Compound & Symmetry & System & Functional & Remark & Energy of substitution [eV] \\
\hline
GeBi2Se4 & R3m & Li substituting for Ge, 1 in 4 & r²SCAN+rVV10 & - & -1.56 \\
InGaAl2N4 & No. 8 & Si_{Al} (site 2 of 4), 1/8 substitution & r²SCAN & - & 2.34 \\
Ti2Nb2CN3 & No. 139 & O_{N} (next to 2 Nb and 4 Ti), 1/12 substitution & GGA-PBE & doubtful: it includes the strain energy of another functional's geometry & -1.48 \\
TaTi3Si4 & No. 47 & Zr_{Ti} (site 2 of 3), 1/12 substitution & r²SCAN & - & 0.12 \\
ordered Ge0.125Si0.875 & No. 160 & As_{Ge}, biaxial ε∥ = +1% in (0001) ({111} in cubic indices), 1/4 substitution & LDA & - & 0.31 \\
BaPt2S3 & No. 92 & Ca_{Ba}, 1/4 substitution & GGA-PBEsol & doubtful: it includes the strain energy of another functional's geometry & 1.08 \\
Ti5C2N3 & No. 12 & substitutional vanadium impurity at the titanium site (next to 4 C and 2 N), 1/15 substitution & PET-OMat-S (machine-learned potential) & - & 1.11 \\
Ge2SiN4 & No. 122 & Ga_{Ge}, 1/8 substitution & GGA-PBEsol & - & 0.66 \\
NbWSe3Te & P3m1 & Bi substituting for W, 1 in 4 & GGA-PBE & doubtful: it includes the strain energy of another functional's geometry & 3.16 \\
GaAl4As3Sb2 & No. 8 & Si_{Sb} (site 1 of 2), 1/6 substitution & MACE-MPA-0 (machine-learned potential) & - & 0.71 \\
Ba2LaSbO6 & No. 148 & Mg_{La}, 1/4 substitution & SevenNet-l3i5 (machine-learned potential) & - & 3.95 \\
GaAl2As3 & No. 156 & Si_{Ga} (site 2 of 2), 1/8 substitution & GGA-PBE & - & 1.29 \\
GeSi2N4 & No. 9 & Ga_{Ge}, 1/4 substitution & SevenNet-0+D3(BJ) (machine-learned potential) & - & 0.64 \\
L12 AlCu3 & No. 221 & Sn_{Cu}, 1/24 substitution & GGA-PBE & - & 1.19 \\
SnGeS3Se & No. 12 & Br_{S} (next to 1 Ge and 2 Sn), 1/12 substitution & LDA & - & -0.80 \\
Sc5InN6 & No. 10 & S_{N} (site 3 of 4), 1/12 substitution & GGA-PBEsol & doubtful: it includes the strain energy of another functional's geometry & 1.19 \\